Calculations on TiZr2S5Se (Cm) with r2SCAN+rVV10 (remark: doubtful: it includes the strain energy of another functional's geometry) yield an E_f of -1.70 eV per atom.
Calculations on tetragonal Nb₁₂Ta₂Ti (I4/m, #87) (-1.5% strain applied along the [001] axis) with HSEsol yield a calculated bandgap energy of 0.00 eV.
Calculations on β-Li₃O₄Ta (-2% strain applied along the [100] axis) with PBEsol (remark: doubtful) yield an electron effective mass m* of 1.55 m_0.
With HSE06, we obtain for Cd2TaN3 (C2/m) (+0.8% uniaxial strain along [100]) a mean atomic volume of 12.5 Å³/atom.